First-principles data

| crystal | space group | case | theory | remark | result |
|---|---|---|---|---|---|
| α-cristobalite SiO2(101) surface with 4.9 single silanol groups per nm² | - | N atom (in C4H12NO3Si; bonded to 2 C and Si; accepting an H bond from O) of the adsorbed product of the step O-SiH2(NEt2)* + O3 → O-SiH(NEt2)(OOOH)* (earlier: SiH2(NEt2)2 binds at O-H and loses NEt2 as HNEt2), θ = 0.61 nm⁻² | PBEsol ΔSCF on r²SCAN+rVV10 geometries | not checked against measurements; the product may have lower forms | N 1s CLS vs. N bonded to 2 C and Si in gaseous SiH2[N(C2H5)2]2 0.80 eV |
| aqueous oxidation of the Si-P bond of SiH2(OH)-PH2 (a cluster model of phosphorus-doped silicon) by H2SO5 | - | 3 additional explicit water molecules, 1 M preassociated etchant, stepwise oxidation | r²SCAN-D4/SMD//B3LYP-D4 | this method missed its lab check; the change with temperature is unreliable; B3LYP-D4 and ωB97M-V disagree, so the saddle may be misplaced | log10 of the Eyring rate constant per bond (s⁻¹) at 80 °C and 1 M preassociated etchant 5.3; log10 of the Eyring rate constant per bond (s⁻¹) at 130 °C and 1 M preassociated etchant 5.1 |
| pristine Pd(111) | - | C atom (bonded to H, 2 C and Ru, and to Pd of the surface) of intact adsorbed Ru(EtCp)2, θ = 0.95 nm⁻² | r²SCAN+rVV10 | partly dissociated, with a bond stretched by over 18% | interatomic distance between bonded C and H atoms 1.10 Å; length of the C–C bond 1.44 Å; interatomic distance between bonded C and Ru atoms 2.32 Å; C(adsorbate)-Pd(surface) bond distance 2.42 Å; perpendicular height above the outermost heavy atom of the adsorbate-free substrate 2.5 Å |
| cubic BAs | - | C-Si pair (C_As–Si_B), charge 0, C3v symmetry, local vibrational mode: the 8th highest of 9, 2-fold degenerate, in a phonon gap | r2SCAN | its lab check passed, but had no case like this | harmonic vibrational frequency shift on substituting ¹³C for the defect's ¹²C -4.5 cm^-1; isotopic shift Δν in the harmonic approximation (³⁰Si relative to ²⁸Si at the Si atom of the defect) -4.2 cm^-1 |
| AlI2* → AlI* + I* on Al/Cu-terminated θ-CuAl2(101) | - | - | rev-vdW-DF2 | this method puts whole depositions too far uphill | surface reaction energy ΔE, each adsorbate in its own cell -0.23 eV |
| a shorted capacitor of tetragonal (P4mm) PbZr0.5Ti0.5O3 (001) between Cr(001) electrodes | - | 16 cation planes thick, ending in (Zr,Ti)O2 below and PbO above, ordered alloy, bcc Cr strained to fit the film, abrupt single-domain model, at the top electrode | PBEsol with a finer k-mesh on r²SCAN+rVV10 geometries | the same calculation in r2SCAN+rVV10 missed its lab check; sensitive to spin; a band edge may be pinned at the Fermi level; carriers spilled into the film in r2SCAN+rVV10, so barriers and fields reflect a pinned band edge, not the interface; electrons in the film probably pin an interface's barrier; includes any change in the interface's bonding | change in electron barrier height on polarisation reversal (pointing away from the electrode minus towards it) -0.05 eV |
| initially unpassivated cubic TaN(100) with oxygen adsorbed to an areal density of 5.2 atoms/nm² | - | reaction H2O(g) → O(surface) + H2(g), periodic surface cell, 0.77 nm² in area | RPBE//r²SCAN+rVV10 | not checked against measurements; a rebuilt layer, which a real surface needn't reach; the starting surface has a lower form | avg. reaction energy, zero to current coverage -1.47 eV |
| gallium zinc oxide (amorphous, 2 Ga per 1 Zn) | - | O atom (bonded to 2 Ga and 1 Zn; 3.27 Å from the defect) at an O vacancy holding one H (charge -1; as H on metal; the missing O was bonded to 2 Ga and 1 Zn; nearest metals Zn at 1.8 Å, Ga at 1.8 Å, Ga at 2.4 Å, Ga at 3.0 Å and Ga at 3.2 Å) | r2SCAN | such values missed their lab check; a learned potential made the glass; it may ionize in a larger cell; metals trap two of the electrons | NQCC C_Q for ¹⁷O 4.19 MHz; electric-field-gradient (EFG) asymmetry η 0.22 |
| short-circuited TiC(111)/ZnO(0001)/TiC(111) capacitor with a wurtzite film and Ti-terminated electrodes | - | 8 cation layers thick, rock-salt TiC strained to match the film, single domain | r²SCAN+rVV10 | not checked against measurements; the electrode is strained by up to 5.7%; an interface reacted; a band edge is near the Fermi level in r2SCAN+rVV10, so carriers may spill into the film | zero-field OOP polarization of the mid-film geometry (layered-hexagonal ref.) 89.9 μC/cm² |
| Ru | P63/mmc | solute Co on the (0001) surface, unreconstructed, with the A step (close-packed, with a square microfacet), on the vicinal (01-19) surface with terraces 10.5 Å wide on average, between A and B steps in turn, one Co per 8.1 Å of step, with Co as an adatom on the terrace, in an hcp hollow | PBEsol | - | z − z(unrelaxed terrace) 1.63 Å; d_min(Co-Ru) 2.31 Å |
| Al(Me-amd)Cl2 adsorbed on Al/Co-terminated CoAl(110) | - | Me-amd: N,N'-dimethylacetamidinate | detailed balance with unit sticking on rev-vdW-DF2 | this method missed its lab check on binding energies | base-10 logarithm of the desorption rate constant in s⁻¹ at 200 °C -0.8; base-10 logarithm of the desorption rate constant in s⁻¹ at 300 °C 2.9 |
| pristine Ti(0001) | - | ordered monolayer of the thiol C6H6S (R-SH → RS* + ½ H2, R = phenyl), grafting density 4.49 molecules/nm², 2 per simulation cell | rev-vdW-DF2 | r2SCAN+rVV10's magnetism here may be an artefact; a ring has leant over, and binds through its carbons; without spin, though the layer may be magnetic | average number of bonds between adsorbate and surface, Nb 12 per molecule; mean C_ads–Ti_surf bond length 2.38 Å; mean S_ads–Ti_surf bond length 2.48 Å |
| amorphous multicomponent oxide with In, Ga and Zn cations in a mole ratio of 1:3:6 | - | O atom (neighbours Ga at 1.90 Å (which has 5 O), Zn at 1.95 Å (4 O), In at 2.13 Å (5 O), Zn at 2.48 Å (4 O); 2.6 Å from the defect) at an O vacancy holding two H (charge 0; as two H on metals; the missing O was bonded to 3 In and 1 Zn; nearest metals Zn at 2.3 Å, In at 2.3 Å, In at 2.4 Å, In at 2.5 Å and In at 3.0 Å) | r2SCAN | such values missed their lab check; a learned potential made the glass | NQCC C_Q for ¹⁷O 2.99 MHz; electric-field-gradient (EFG) asymmetry η 0.30 |
| Ta(CH3O)4(OH) + H2O → Ta(CH3O)3(OH)2 + CH3OH (gas-phase protonolysis) | - | - | ωB97X-D3(BJ) | - | singlet TS entropy relative to isolated reactants (T = 298 K, p = 1 bar) -161.5 J/(mol K); zero-point energy correction to the activation enthalpy from separated reactants (singlet pathway) -0.3 kJ mol⁻¹ |
| monoclinic HfO2 | #14 | Mg-Nb pair (Mg_Hf–Nb_Hf), charge 0, spin 1/2, about C1 symmetry, nucleus: O with 1 Mg at 2.17 Å and 2 Hf at 2.17 to 2.23 Å, with the most spin | HSE06 | this charge is never the stable one | integrated p spin density inside the atomic PAW sphere 0.680 electrons |
| MgAl2O4 glass | - | reaction Mg-O + HF → Mg-F + H-O of one molecule with one Mg-O bond, attack at Mg in 6-fold O coordination, breaking a typical 2.32 Å bond to O, which has 2 Al and 2 Mg nearest neighbors and bond angles of 84°, 91° and 134° with that bond | r²SCAN on r²SCAN+rVV10 geometries | the same calculation in r2SCAN+rVV10 missed its lab check on reaction energies; a learned potential made the glass; other bonds change too; the search is unsure in glasses with a metal; the molecule falls apart with no barrier | E(product) − E(empty glass) − E(free molecule) -0.61 eV |
| bond-breaking step CH3CH2OH* → CH3CHOH* + H* on fluorine-precovered rhodium (111), 9.9 F nm⁻² | - | slab area 1.01 × 10⁻¹⁴ cm² per cell | harmonic transition-state theory on RPBE//rev-vdW-DF2 | - | log10 k_fwd (s⁻¹) at 200 °C -0.8; log10 k_fwd (s⁻¹) at 300 °C 1.5; log10 k_fwd (s⁻¹) at 400 °C 3.2 |
| amorphous phase of W54N36O10 | - | melted and then quenched | PBEsol | a learned potential made the glass | ρ 14.1 g/cm^3 |
| Ti2AlC | P63/mmc | Ar trapped at a vacancy of Al, Ar next to 6 Ti and 6 Al, including the vacancy's formation, Ar taken from Ar gas, removed Al referred to the pure element | PBEsol on rescaled r²SCAN geometries | not checked against measurements | dissolution energy neglecting zero-point vibrations 4.84 eV; energy of solution corrected for zero-point vibrations using r2SCAN frequencies 4.87 eV |
| hexagonal AlTi2N | #194 | Li diffusion by exchange with a vacancy, substitutional on the Al site, paired with V_Al | r2SCAN | not checked against measurements; activation energies built on it missed their lab check | migration barrier within the (001) plane 0.81 eV; highest transition-state energy among the impurity hops, referenced to the ground-state impurity–vacancy complex 0.69 eV |
| monoclinic ZrO2 | P21/c | Te on O's site, charge -1, spin 1/2, on the O site with 3 Zr at a mean 2.09 Å, about C1 symmetry, nucleus: Zr with 7 O at 2.04 to 2.39 Å and 1 Te at 3.41 Å, 4.12 Å from the atom with the most spin | PBEsol on HSE06 geometries | hardly checked against measurements for such a metal; much of the isotropic part may be the PAW potential's error; the isotropic part is numerically unsure by about 3 MHz; the orbital term is left out, and may be large; the isotropic part lacks core polarization | ⁹¹Zr isotropic hyperfine coupling constant 2.75 MHz |
| reaction Si3H8* → SiH3SiH2* + SiH3* on Si-terminated MnP-type RhSi(011) (axes b < a < c) precovered with 4.4 PF3 per nm² | - | slab area 1.58 × 10⁻¹⁴ cm² per cell | harmonic transition-state theory on RPBE//rev-vdW-DF2 | it may split as it lands; only an estimate, as no saddle converged; the reactant is unbound in this method, so this means little | log10 k_fwd (s⁻¹) at 200 °C -3.5; log10 k_fwd (s⁻¹) at 300 °C -0.9; log10 k_fwd (s⁻¹) at 400 °C 0.9 |
| MgO | - | F-Ga pair (F_O–Ga_Mg), minimum-energy configuration at every charge state | HSE06 | not checked against measurements | relaxation volume of the defect with charge 0 12.4 Å3; formation energy sensitivity to equibiaxial tensile strain in the (001) plane for the defect with charge 0, ∂E_form/∂ε -176 meV/%; strain derivative of the defect formation energy under uniaxial tension along [110], charge state 0 -84 meV/% |
| N diffusion along the Σ5 (310)[001] symmetric tilt grain boundary in bcc Ta | - | - | r2SCAN | this method missed its lab check | segregation energy from the Ta lattice interior, most stable bulk site as reference (negative = stable segregation) -0.52 eV |